First-principles data

When rhombohedral manganese telluride MnTe2 [R-3m] is calculated with HSE06, the calculated band gap is 0.00 eV. We ran r²SCAN on tetragonal Hf-Fe-Cu compound Hf4FeCu [P4/mmm] and found that its elastic constant (C11) is 217 GPa, its elastic constant (C12) is 69.9 GPa, its elastic constant (C13) is 88.9 GPa, its elastic constant (C33) is 186 GPa, its elastic constant (C44) is 50.3 GPa and its elastic constant (C66) is 49.9 GPa. When orthorhombic thallium yttrium manganese selenide TlYMnSe3 [Cmcm] is calculated with r²SCAN+rVV10, the electron density of states mass is 6.0 m_e, the effective density of conduction states at 300 K is 3.7e+20 per cm³, the distance to the next conduction band of its spin is 0.00 eV, the hole mass is 0.99 m_e, the hole density of states mass is 1.9 m_e and the effective density of valence states at 300 K is 6.4e+19 per cm³. When hexagonal cesium tantalum sulfide CsTaS3 [P6_3mc] is calculated with r²SCAN + SOC, the valence spin splitting is 0.00 meV, the conduction spin splitting is 13 meV and the conduction spin splitting coefficient α is 0.16 eV Å. We ran r²SCAN on tetragonal strontium copper phosphide SrCu2P4 [I4/mmm] and found that its mean Bader charge (Sr) is 1.51 e, its mean Bader charge (Cu) is 0.18 e and its mean Bader charge (P) is -0.47 e. We ran r²SCAN+rVV10 on monoclinic C6H13HgNO2Se [P2_1] and found that its mean Bader basin volume (N) is 12.0 Å³, its mean Bader basin volume (H) is 6.2 Å³, its mean Bader basin volume (Hg) is 27.2 Å³, its mean Bader basin volume (C) is 8.9 Å³, its mean Bader basin volume (O) is 15.9 Å³ and its mean Bader basin volume (Se) is 33.9 Å³. When orthorhombic Ca-In-Sn compound Ca2In3Sn3 [Pmmm] is calculated with r²SCAN, the shear modulus is 15.2 GPa, the Young's modulus is 41.0 GPa, the Poisson ratio is 0.35, the density is 6.18 g/cm³, the hydrostatic bulk modulus is 45.9 GPa and the universal anisotropy index is 0.11. When Ag6TcF12 [R-3] is calculated with r²SCAN, the mean Bader basin volume (Ag) is 18.4 Å³, the mean Bader basin volume (Tc) is 10.4 Å³ and the mean Bader basin volume (F) is 13.7 Å³.